TASK predicts that Sc₃GaN₄ (Pmmn) has a calculated smallest valence-to-conduction band gap at the same k-point of 1.330 eV.
AM05 gives Zr₄N₃O (Cmmm) a volume of 11.9 Å3/atom.
PET-OMat-S (machine-learned potential) predicts that Cu₂GeSTe₂ (Imm2) (+3% strain applied along the [001] axis) has a strain energy Es of 2.117 meV/atom and a σ (uniaxial, tension positive) of 0.979 GPa.
WC predicts that Ru₂CuAl₃ (P3m1) (lattice fixed to that of Ag₂CuAl₃) has a density of states within about 0.2 eV of the Fermi energy of 0.646 states/eV per atom.
GGA-PBEsol predicts that HgMoN2 (P63mc) has a ρ_calc of 11.01 g/cm^3, a mean nearest-neighbour distance of 2.098 Å, a unit-cell parameter a of 2.950 Å, a lattice constant c of 12.99 Å and a mean distance d_avg of the 4 nearest atoms from the Hg site of 2.489 Å.
TPSSh predicts that Li₂ThSnSe₄ (P2/m) has a calculated smallest valence-to-conduction band gap at the same k-point of 1.549 eV.
GGA-PBEsol gives RaSr₂Se₃ (P3̄m1) ((112̄0) plane strained biaxially by -1%) an ε(0) of 12.2.
SCAN+rVV10 gives LaTaN2Se (P4mm) an E_f of -1.62 eV/atom.